Simulation summary

According to HSE06 + spin-orbit coupling, p-type carriers in ordered ZnSn0.5Ge0.5P2 (I-4) has a 600 K Seebeck coefficient when doped to 1e+18 carriers per cubic centimeter of 619 uV/K, a 600 K Seebeck coefficient when doped to 1e+19 carriers per cubic centimeter of 422 uV/K, a 600 K Seebeck coefficient when doped to 1e+20 carriers per cubic centimeter of 233 uV/K and a 600 K Seebeck coefficient when doped to 1e+21 carriers per cubic centimeter of 81 uV/K. At the r2SCAN + spin-orbit coupling level, electron transport in CdGa4As4Se (R3m) shows a 600 K Seebeck coefficient when doped to 1e+18 carriers per cubic centimeter of -220 uV/K and a 600 K Seebeck coefficient when doped to 1e+19 carriers per cubic centimeter of -86 uV/K. At the r2SCAN + spin-orbit coupling level, p-type carriers in Dy2NiAs2 (P63/mmc) (remark: The undoped crystal's own electrons and holes change the coefficient by 10 μV/K or more up to 10²¹ per cm³ at 300 K, up to 10²¹ at 600 K and up to 10²¹ at 900 K, and the second set's often at heavier doping and lower temperature too. Those values, of which some even have their sign reversed, hang on the overlap, and on giving electrons and holes the same relaxation time. r2SCAN can close a real gap. In the DFT code and without spin-orbit coupling, HSE06 gives these bands no gap) shows a 600 K Seebeck coefficient when doped to 1e+18 carriers per cubic centimeter of -17 uV/K, a 600 K Seebeck coefficient when doped to 1e+19 carriers per cubic centimeter of -17 uV/K, a 600 K Seebeck coefficient when doped to 1e+20 carriers per cubic centimeter of -16 uV/K and a 600 K Seebeck coefficient when doped to 1e+21 carriers per cubic centimeter of -3 uV/K. According to r2SCAN + spin-orbit coupling, p-type carriers in CuInS2 (Pna21) (remark: The undoped crystal's own electrons and holes change the coefficient by 10 μV/K or more up to 10¹⁹ per cm³ at 600 K and up to 10²⁰ at 900 K, and the second set's often at heavier doping and lower temperature too. Those values, of which some even have their sign reversed, hang on the gap, and on giving electrons and holes the same relaxation time. r2SCAN usually makes a gap too narrow. HSE06 gives these bands a gap of 1.21 eV) has a 600 K Seebeck coefficient when doped to 1e+18 carriers per cubic centimeter of -102 uV/K, a 600 K Seebeck coefficient when doped to 1e+19 carriers per cubic centimeter of 456 uV/K, a 600 K Seebeck coefficient when doped to 1e+20 carriers per cubic centimeter of 304 uV/K and a 600 K Seebeck coefficient when doped to 1e+21 carriers per cubic centimeter of 131 uV/K. According to r2SCAN + spin-orbit coupling, electron transport in ordered Sr0.5Ca1.5Sn (Pmc21) (remark: The undoped crystal's own electrons and holes change the coefficient by 10 μV/K or more up to 10¹⁸ per cm³ at 600 K and up to 10¹⁹ at 900 K, and the second set's often at heavier doping and lower temperature too. Those values hang on the gap, and on giving electrons and holes the same relaxation time. r2SCAN usually makes a gap too narrow. HSE06 gives these bands a gap of 0.57 eV) has a 600 K Seebeck coefficient when doped to 1e+18 carriers per cubic centimeter of -440 uV/K, a 600 K Seebeck coefficient when doped to 1e+19 carriers per cubic centimeter of -337 uV/K, a 600 K Seebeck coefficient when doped to 1e+20 carriers per cubic centimeter of -186 uV/K and a 600 K Seebeck coefficient when doped to 1e+21 carriers per cubic centimeter of -84 uV/K. According to HSE06 + spin-orbit coupling, p-type carriers in ordered MgSiAs1.5P0.5 (C2) has a 600 K Seebeck coefficient when doped to 1e+18 carriers per cubic centimeter of 574 uV/K, a 600 K Seebeck coefficient when doped to 1e+19 carriers per cubic centimeter of 383 uV/K, a 600 K Seebeck coefficient when doped to 1e+20 carriers per cubic centimeter of 230 uV/K and a 600 K Seebeck coefficient when doped to 1e+21 carriers per cubic centimeter of 119 uV/K. According to HSE06 + spin-orbit coupling, electron transport in Ca7NbSi2N9 (P21/m) has a 600 K Seebeck coefficient when doped to 1e+18 carriers per cubic centimeter of -563 uV/K, a 600 K Seebeck coefficient when doped to 1e+19 carriers per cubic centimeter of -366 uV/K, a 600 K Seebeck coefficient when doped to 1e+20 carriers per cubic centimeter of -179 uV/K and a 600 K Seebeck coefficient when doped to 1e+21 carriers per cubic centimeter of -37 uV/K. According to r2SCAN + spin-orbit coupling, electron transport in CuAuGa2S4 (I-4) (remark: The undoped crystal's own electrons and holes change the coefficient by 10 μV/K or more up to 10¹⁸ per cm³ at 900 K, and the second set's often at heavier doping and lower temperature too. Those values hang on the gap, and on giving electrons and holes the same relaxation time. r2SCAN usually makes a gap too narrow. HSE06 gives these bands a gap of 1.59 eV) has a 600 K Seebeck coefficient when doped to 1e+18 carriers per cubic centimeter of -335 uV/K, a 600 K Seebeck coefficient when doped to 1e+19 carriers per cubic centimeter of -157 uV/K and a 600 K Seebeck coefficient when doped to 1e+20 carriers per cubic centimeter of -52 uV/K. According to r2SCAN + spin-orbit coupling, p-type carriers in K3(B12H12)Br (R-3m) has a 600 K Seebeck coefficient when doped to 1e+18 carriers per cubic centimeter of 772 uV/K, a 600 K Seebeck coefficient when doped to 1e+19 carriers per cubic centimeter of 574 uV/K, a 600 K Seebeck coefficient when doped to 1e+20 carriers per cubic centimeter of 375 uV/K and a 600 K Seebeck coefficient when doped to 1e+21 carriers per cubic centimeter of 176 uV/K. At the HSE06 + spin-orbit coupling level, holes in KMgP (P4/nmm) shows a 600 K Seebeck coefficient when doped to 1e+18 carriers per cubic centimeter of 728 uV/K, a 600 K Seebeck coefficient when doped to 1e+19 carriers per cubic centimeter of 530 uV/K, a 600 K Seebeck coefficient when doped to 1e+20 carriers per cubic centimeter of 334 uV/K and a 600 K Seebeck coefficient when doped to 1e+21 carriers per cubic centimeter of 150 uV/K. At the HSE06 + spin-orbit coupling level, p-type carriers in Nb2FePtSn2 (I-42d) shows a 600 K Seebeck coefficient when doped to 1e+18 carriers per cubic centimeter of 732 uV/K, a 600 K Seebeck coefficient when doped to 1e+19 carriers per cubic centimeter of 534 uV/K, a 600 K Seebeck coefficient when doped to 1e+20 carriers per cubic centimeter of 336 uV/K and a 600 K Seebeck coefficient when doped to 1e+21 carriers per cubic centimeter of 151 uV/K. At the r2SCAN + spin-orbit coupling level, p-type carriers in ordered ZnTe0.75Se0.25 (P-43m) shows a 600 K Seebeck coefficient when doped to 1e+18 carriers per cubic centimeter of 559 uV/K, a 600 K Seebeck coefficient when doped to 1e+19 carriers per cubic centimeter of 362 uV/K, a 600 K Seebeck coefficient when doped to 1e+20 carriers per cubic centimeter of 179 uV/K and a 600 K Seebeck coefficient when doped to 1e+21 carriers per cubic centimeter of 65 uV/K. According to HSE06 + spin-orbit coupling, electron transport in ordered BaSe0.8S0.2 (Immm) has a 600 K Seebeck coefficient when doped to 1e+18 carriers per cubic centimeter of -584 uV/K, a 600 K Seebeck coefficient when doped to 1e+19 carriers per cubic centimeter of -387 uV/K, a 600 K Seebeck coefficient when doped to 1e+20 carriers per cubic centimeter of -198 uV/K and a 600 K Seebeck coefficient when doped to 1e+21 carriers per cubic centimeter of -62 uV/K. At the HSE06 + spin-orbit coupling level, electron transport in KB21H18 (C2) shows a 600 K Seebeck coefficient when doped to 1e+18 carriers per cubic centimeter of -731 uV/K, a 600 K Seebeck coefficient when doped to 1e+19 carriers per cubic centimeter of -532 uV/K, a 600 K Seebeck coefficient when doped to 1e+20 carriers per cubic centimeter of -333 uV/K and a 600 K Seebeck coefficient when doped to 1e+21 carriers per cubic centimeter of -130 uV/K. At the r2SCAN + spin-orbit coupling level, electron transport in kieserite (MgSO4·H2O) shows a 600 K Seebeck coefficient when doped to 1e+18 carriers per cubic centimeter of -497 uV/K, a 600 K Seebeck coefficient when doped to 1e+19 carriers per cubic centimeter of -301 uV/K and a 600 K Seebeck coefficient when doped to 1e+20 carriers per cubic centimeter of -126 uV/K. According to HSE06 + spin-orbit coupling, electron transport in YBiTeO6 (P-31c) has a 600 K Seebeck coefficient when doped to 1e+18 carriers per cubic centimeter of -620 uV/K, a 600 K Seebeck coefficient when doped to 1e+19 carriers per cubic centimeter of -425 uV/K, a 600 K Seebeck coefficient when doped to 1e+20 carriers per cubic centimeter of -250 uV/K and a 600 K Seebeck coefficient when doped to 1e+21 carriers per cubic centimeter of -111 uV/K.